formula & symmetry & case & method & workfunction [eV] \\
\hline
Pd$_{13}$Ni$_2$(100) surface & P-1, #2 & 9.3 Å thick & DFT-r2SCAN & 4.81 \\
Zr$_3$CP(100) surface & Cmcm, #63 & 5.2 Å thick & BLYP & 2.71 \\